First-principles data

Within DFT-r2SCAN, TbGa6 (P4/nbm) is found to have a bulk modulus of 70 GPa.

Within DFT-r2SCAN, lacunar spinel GaMo4S8 (#216) (remark: In frozen waves, with the same functional and other k-points, the mode nearest to the one at 175 cm⁻¹ lies at 199, so that frequency is doubtful; In frozen waves, with the same functional and other k-points, the mode nearest to the one at 181 cm⁻¹ lies at 199, so that frequency is doubtful) is found to have a bulk modulus of 97 GPa.

V3Te4 (#12) was studied in DFT-r2SCAN (remark: In frozen waves, with the same functional and other k-points, the mode nearest to the one at 46i cm⁻¹ lies at 24i, so that frequency is doubtful), where its bulk modulus equals 56 GPa.

Within r2SCAN+U, AlV2O4 (#141) (remark: In frozen waves, with the same functional and other k-points, the mode nearest to the one at 254i cm⁻¹ lies at 235i, so that frequency is doubtful; In frozen waves, with the same functional and other k-points, the mode nearest to the one at 187i cm⁻¹ lies at 158i, so that frequency is doubtful) is found to have a bulk modulus of 215 GPa.

Within DFT-r2SCAN, aluminate sodalite Sr4Al6WO16 (#217) is found to have a bulk modulus of 86 GPa.

Within DFT-r2SCAN, Ba4Nb2O9 (P-3m1) is found to have a bulk modulus of 84 GPa.

Within DFT-r2SCAN, Ni2Pt (#12) (remark: In frozen waves, with the same functional and other k-points, the mode nearest to the one at 222i cm⁻¹ lies at 101, so that frequency is doubtful) is found to have a bulk modulus of 225 GPa.

tricobalt boride (Co3B) (#62) was studied in DFT-r2SCAN (remark: In frozen waves, with the same functional and other k-points, the mode nearest to the one at 370i cm⁻¹ lies at 170i, so that frequency is doubtful; In frozen waves, with the same functional and other k-points, the mode nearest to the one at 61 cm⁻¹ lies at 76, so that frequency is doubtful), where its bulk modulus equals 241 GPa.

Within DFT-r2SCAN, Bi3RuO7 (#20) is found to have a bulk modulus of 125 GPa.

CsY(BH4)4 (#88) was studied in DFT-r2SCAN, where its bulk modulus equals 8.3 GPa.

Within DFT-r2SCAN, bismuth trifluoride (BiF3) (#165) is found to have a bulk modulus of 123 GPa.

tetragonal V2O(PO4) was studied in r2SCAN+U (remark: In frozen waves, with the same functional and other k-points, the mode nearest to the one at 139i cm⁻¹ lies at 50i, so that frequency is doubtful; In frozen waves, with the same functional and other k-points, the mode nearest to the one at 231 cm⁻¹ lies at 216, so that frequency is doubtful), where its bulk modulus equals 173 GPa.